crystal & space group & theory & result \\
\hline
Ag2LiKS2 & P2_1/m, monoclinic & r2SCAN+rVV10 & volume per atom 21.6 Å^3/atom \\
Ra2P2PoS5 & P-1, triclinic & r2SCAN+D4 & heat of formation -1.22 eV per atom \\
Ni2CuTeO6 & P-1, triclinic & DFT (r2SCAN) & total magnetic moment per atom 0.00 μB per atom \\
KSbO3 & Fd-3m, cubic & DFT (r2SCAN) & crystallographic density D_x 4.81 g/cm³; E_hull (compound itself excluded from the hull) 20 meV per atom; cohesive energy 4.15 eV per atom \\
NbNaO2F2 & P2_1/c, monoclinic & DFT (r2SCAN) & volume per atom 13.3 Å^3/atom \\
FeNi2SbO6 & R3, rhombohedral & r2SCAN+U & volume per atom 10.6 Å^3/atom \\
HfTlCsO3 & Ama2, orthorhombic & DFT (r2SCAN) & crystallographic density D_x 7.73 g/cm³; cohesive energy 5.33 eV per atom \\
YbNa3F6 & P-31c, trigonal & DFT (r2SCAN) & crystallographic density D_x 3.99 g/cm³; E_hull (compound itself excluded from the hull) 57 meV per atom; cohesive energy 4.44 eV per atom \\